Calculated properties

DFT-r2SCAN gives AsGa$_{23}$N$_{24}$O$_{24}$Zn$_{24}$ in No. 8 a net moment of 0.00 μB/atom. DFT-r2SCAN predicts that BaMg2In2 in I4/mmm has a net moment of 0.00 μB/atom.